DFT results

When rhombohedral Ti<sub>2</sub>CBr<sub>2</sub> (No. 166) is calculated with r²SCAN+rVV10, the barrier to sliding is 1.37 meV/Å².

When orthorhombic LuOs<sub>2</sub>BeC (No. 63) is calculated with r2SCAN meta-GGA, the density is 13.91 g/cm³, the cohesive energy is 6.78 eV/atom and the states at Fermi level is 0.40 per eV per atom.

When β1-PdZn(101) surface is calculated with r2SCAN meta-GGA, the adsorption energy of H by r2SCAN is -0.28 eV.

We ran HSE with exact exchange tuned to Koopmans' condition for each design on a hole in corundum Al2O3 at strains of 0% and −1% and found that its self-trapping energy is 0.697 eV, its hopping barrier is 0.124 eV, its optical depth is 2.52 eV and its energy left once the hole has gone is 0.000 eV.